{"compound": "Ti(CH3CH(CH3)O)3(NH) adsorbed on N/Ti-terminated TiN(100)", "method": "rev-vdW-DF2", "remark": "this method missed its lab check", "energy of formation from Ti(s), CH4(g), H2O(g), NH3(g) and H2(g) [eV]": -0.47}
{"compound": "EtCp adsorbed on Ni/Si-terminated NiSi(010) (axes b < a < c)", "method": "r2SCAN+rVV10//rev-vdW-DF2", "remark": "the same calculation in rev-vdW-DF2 missed its lab check", "formation energy relative to CH4(g) and H2(g) [eV]": 5.74}
{"compound": "BHN(C(CH3)(NCH3))(CH3) adsorbed on the Ru(0001) surface", "method": "optB88-vdW//rev-vdW-DF2", "remark": "the same calculation in rev-vdW-DF2 missed its lab check", "formation energy relative to BH3(g), NH3(g), CH4(g) and H2(g) [eV]": 0.28}
{"compound": "atomic oxygen bound to Ir(111) in the presence of 3.1 preadsorbed acac ligands per nm²", "system": "1.61 nm² cell, acac: acetylacetonate", "method": "rev-vdW-DF2", "remark": "this method missed its lab check on clean surfaces; the layer rearranges into a lower form than its reference; the search may have missed a lower arrangement of the layer", "formation energy relative to H2O(g) and H2(g) [eV]": 0.58}
{"compound": "Cl_i in amorphous InGaZnO4 with a low mass density of 5.24 g/cm³", "system": "at a site where it rests at charge -1 as a chloride ion, with Cl bonded to Zn at 2.41 Å, In at 2.63 Å, Fermi level at the conduction band minimum, against ½Cl2", "method": "DFT-HSE06", "remark": "a learned potential made the glass; not checked against measurements; one site in one model", "E_form, charge state -1 [eV]": -1.20}
{"compound": "CNCO on Co(0001)", "method": "optB88-vdW//rev-vdW-DF2", "remark": "the same calculation in rev-vdW-DF2 missed its lab check", "formation energy relative to CH4(g), NH3(g), H2O(g) and H2(g) [eV]": 3.86}
{"compound": "a-InGaZnO (In:Ga:Zn = 2:1:1) with one O atom replaced by Cl", "system": "at an O site originally bonded to In at 2.02 Å, In at 2.06 Å, In at 2.12 Å, Fermi level at the conduction band minimum, against ½Cl2 and ½O2", "method": "DD-PBE0", "remark": "a learned potential made the glass; not checked against measurements; one site in one model", "E_form, charge state +1 [eV]": 2.18}
{"compound": "CHCH(O)CHCHC adsorbed on W(110)", "method": "optB88-vdW//rev-vdW-DF2", "remark": "the same calculation in rev-vdW-DF2 missed its lab check", "formation energy w.r.t. CH4(g) + H2O(g) + H2(g) [eV]": 3.27}
{"compound": "CH3C(CH2)NCHCNC on Ni-terminated delta-Ni2Si(100) (axes b < a < c)", "method": "optB88-vdW//rev-vdW-DF2", "remark": "the same calculation in rev-vdW-DF2 missed its lab check", "formation energy w.r.t. CH4(g) + NH3(g) + H2(g) [eV]": 7.88}
{"compound": "AlH(CH3) adsorbed on Al-terminated θ-CuAl2(001) precovered with 21.9 Cu per nm²", "system": "1.46 nm² cell", "method": "optB88-vdW//rev-vdW-DF2", "remark": "the same calculation in rev-vdW-DF2 missed its lab check on clean surfaces; the surface itself rearranges; a bond is so stretched that an adsorbate may be little more than its pieces; the layer rearranges into a lower form than its reference; an adsorbed state may be short-lived; the layer has a lower arrangement that the search missed; the layer is metastable", "formation energy with respect to solid Al and gas-phase CH4 [eV]": -1.07, "adsorption energy difference from the bare surface (positive if weaker) [eV]": -0.85}
{"compound": "cyclo[CCCHCHCHCH] adsorbed on Si-terminated Mo3Si(110)", "method": "optB88-vdW//rev-vdW-DF2", "remark": "the same calculation in rev-vdW-DF2 missed its lab check", "formation energy relative to CH4(g) and H2(g) [eV]": 6.50}
{"compound": "amorphous indium gallium zinc oxide (In:Ga:Zn = 2:1:2 in atomic ratio) with interstitial oxygen", "system": "at a site where it rests at charge 0 as a peroxide ion, with O bonded to Zn at 2.10 Å, In at 2.20 Å, In at 2.21 Å, and O bonded to In at 2.28 Å, In at 2.41 Å, In at 2.51 Å, Fermi level at the conduction band minimum, against ½O2", "method": "DFT-r2SCAN", "remark": "a learned potential made the glass; not checked against measurements, and a related check on crystals missed; one site in one model", "E_form, charge state 0 [eV]": 0.68, "E_form, charge state -2 [eV]": -0.81}
{"compound": "surface-bound SiCl2OCH3 on silicon-terminated TaSi2(10-12)", "method": "RPBE//rev-vdW-DF2", "remark": "the same calculation in rev-vdW-DF2 missed its lab check", "formation energy referenced to gas-phase CH4, H2O, SiH4, HCl and H2 [eV]": -1.22}
{"compound": "a-InGaZnO (In:Ga:Zn = 1:3:2) with one O atom replaced by F", "system": "at an O site originally bonded to Ga at 1.84 Å, Zn at 1.88 Å, In at 2.22 Å, Fermi level at the conduction band minimum, against ½F2 and ½O2", "method": "DD-PBE0", "remark": "a learned potential made the glass; not checked against measurements; one site in one model", "E_form, charge state +1 [eV]": 0.01, "E_form, charge state -1 [eV]": 0.04}
{"compound": "oxygen vacancy near the a-Al2O3/a-InGaZnO4 interface", "system": "3.8 Å into the amorphous InGaZnO4 from interface 1, at a site bonded to 3 Ga, Fermi level at the VBM of amorphous InGaZnO4, against O2 molecules", "method": "HISS", "remark": "one site in one model; a nearby site is lower; a lower state of another sort isn't counted; not converged with the cell's size; a lower structure may be missing; not checked against measurements", "E_form(q = +2) [eV]": -2.23}
{"compound": "CCHCHCHC on Ni(111)", "method": "optB88-vdW//rev-vdW-DF2", "remark": "the same calculation in rev-vdW-DF2 missed its lab check", "formation energy relative to CH4(g) and H2(g) [eV]": 5.12}